Simulation summary

Compound & Space group & System & Functional & Result \\
\hline
STeTi & - & freestanding sheet, +3% uniaxial strain along the shortest lattice vector, other dimensions fixed & PET-OMat-S (machine-learned potential) & energy relative to the unstrained cell 4.640 meV/atom; uniaxial stress, positive in tension 1.370 N/m \\
trigonal ordered Cd0.5Zn0.5O & P3m1 & ε_biax = +1.5% in the (0001) plane, all other strains zero & DFT-PBE & energy relative to the unstrained cell 3.946 meV/atom; mean in-plane stress, positive in tension 3.021 GPa \\
monoclinic CuGaO8W2 & P2 & -2.4% strain applied along the [001] axis & DFT-PBEsol & energy relative to the unstrained cell 4.281 meV/atom; uniaxial stress, positive in tension -5.341 GPa \\
GeSi2N4 & Pm & +1% uniaxial strain along [100] & DFT-PBE & energy relative to the unstrained cell 0.908 meV/atom; uniaxial stress, positive in tension 2.692 GPa \\
hexagonal K3Sb & - & +1% equibiaxial strain in (0001) & SevenNet-l3i5 (machine-learned potential) & energy relative to the unstrained cell 0.879 meV/atom; mean in-plane stress, positive in tension 0.316 GPa \\
HfTi3O8 & P2/m & +2.4% biaxial strain in the (001) plane, other dimensions held & GFN1-xTB (tight binding) & energy relative to the unstrained cell 10.98 meV/atom; mean in-plane stress, positive in tension 7.082 GPa \\
monoclinic N6Ti5Zr & C2/m & ε_biax = -3% in the (001) plane, all other strains zero & PET-OMat-S (machine-learned potential) & energy relative to the unstrained cell 40.68 meV/atom; mean in-plane stress, positive in tension -23.63 GPa \\
trigonal CGe2Si3 & P3m1 & +1.5% equibiaxial strain in (0001) & DFT-PBEsol & energy relative to the unstrained cell 4.004 meV/atom; mean in-plane stress, positive in tension 2.601 GPa \\